At the PBE+D3(BJ) level, AlVAs2I2 in Amm2 (under uniaxial strain of +3% in the [100] direction) shows a lattice constant a of 12.55 Å, a lattice constant b of 3.835 Å, a lattice constant c of 6.443 Å, a density of 5.156 g/cm³, a mean distance to the nearest neighbour of 2.679 Å and a shortest distance from Al to its first shell of neighbours of 2.547 Å.
At the PET-OMat-S (machine-learned potential) level, Fe4Ni in I4/mmm shows a lowest optical phonon at the zone centre (negative if imaginary) of 155.3 cm⁻¹.
According to SCAN, In3ScO6 in R32 (remark: doubtful: it includes the strain energy of another functional's geometry) has an energy of formation of -2.35 eV per atom.
According to RPBE, CuAu-ordered InGaP2 in P-4m2 has a calculated smallest direct gap of 0.905 eV. Experimentally, Ga0.5In0.5P (alloy, F-43m) has a band gap of 1.9 eV (298 K, direct, random alloy (disordered Ga/In)).
At the PET-OMat-S (machine-learned potential) level, Sr2SbNbTe6 in P-3m1 shows an energy of formation of -0.59 eV per atom.
At the SevenNet-l3i5 (machine-learned potential) level, an ultrathin sheet of WSeTe (in-plane ε_xx = ε_yy = +1.6%) shows a lowest optical phonon at the zone centre (negative if imaginary) of 95.00 cm⁻¹.
According to HSE06@PBE, CdHgPCl in Pmm2 has a calculated band gap of 1.61 eV.
At the SevenNet-l3i5 (machine-learned potential) level, rutile-type CoF2 ((001)-plane biaxial strain: -0.8%) shows an energy relative to the unstrained cell of 0.606 meV/atom and a mean in-plane stress, positive in tension of -1.009 GPa.
At the PBE+D3(BJ) level, Ti2Se3Te in P3m1 ((0001)-plane biaxial strain: +0.5%) shows a lattice constant a of 3.510 Å, a lattice constant c of 12.61 Å, a density of 5.681 g/cm³, a mean distance to the nearest neighbour of 2.596 Å, a shortest distance from Ti to its first shell of neighbours of 2.523 Å and a longest distance from Ti to its first shell of neighbours of 2.796 Å.
At the LAK level, CoPdCu in P-3m1 shows a density of states within about 0.2 eV of the Fermi level of 0.656 states/eV per atom, a spin polarisation near the Fermi level of -58.08 % and a largest spin moment on one atom of 2.097 μB.
At the WC level, NbZrCN in P4/mmm (at 12 GPa) shows a density of states at the Fermi level of 0.334 states/eV per atom and a mean Fermi velocity of 8.205 10⁵ m/s.
According to GFN1-xTB (tight binding), Al3PAs2 in Cc has a bulk modulus of 68 GPa.
According to r²SCAN, RuIn2 in Fddd has a volume of 18.3 Å³ per atom.
At the HSE level, HfTi2SiO8 in C2/m shows a calculated band gap of 3.37 eV.
At the GGA-PBEsol level, Co2Pd in Immm (+3% (001) biaxial strain, out-of-plane dimension fixed) shows a density of states within about 0.2 eV of the Fermi level of 1.219 states/eV per atom, a mean Fermi velocity of 2.744 10⁵ m/s, a spin polarisation near the Fermi level of -76.38 %, a largest spin moment on one atom of 1.810 μB and a mean in-plane stress, positive in tension of 12.93 GPa.
According to MACE-MPA-0+D3(BJ) (machine-learned potential), ScGaAl2O6 in R3 has a shear modulus (Hill average) of 103.5 GPa, a Young's modulus (Hill average) of 266.4 GPa, an elastic constant C11 of 384.8 GPa, an elastic constant C12 of 167.2 GPa, an elastic constant C13 of 119.7 GPa and an elastic constant C33 of 312.4 GPa.